DFT results

Ba2HfZrO6 in Fm-3m, -3% biaxial strain parallel to (001), zero out-of-plane strain
functional: HSE06
lowest optical phonon frequency at Γ (imaginary shown as negative): -105.2 cm⁻¹